the aqueous equilibrium [PbCl(H2O)3]⁺ + Cl⁻ ⇌ [PbCl2(H2O)] + 2 H2O; r2SCAN-D4/SMD//B3LYP-D4 with 12 explicit outer waters (remark: the same calculation in ωB97M-V/SMD missed its lab check; the method's mean absolute error on like measurements is 1.9 log units); log10 K_assoc at T = 25 °C: -2.4